compound  space group  theory  average volume per atom [Å^3/atom]
V2WTi2C5  R-3m  rev-vdW-DF2  9.7
Sn2GeS3  P-3m1  DFT (PBEsol)  22.0